First-principles data

Crystal; Symmetry; System; Method; Remark; Binding energy Eb between the vacancy and the S interstitial (zero-point vibrations omitted, positive if binding is favourable) [eV]; Vacancy trap binding energy for the sulfur interstitial (attraction positive, r2SCAN ZPVE included) [eV]
TaC; Fm-3m; V_Ta–S complex, S coordinated by 5 Ta and 6 C, host C displaced from the lattice sites; PBEsol on rescaled r2SCAN geometries; "not checked against measurements; the small cell strains the interstitial, raising its energy"; 5.07; 5.07
VSi2; P6222; V_Si–S complex, S coordinated by 5 V and 7 Si; RPBE on rescaled r2SCAN geometries; not checked against measurements; 6.41; 6.42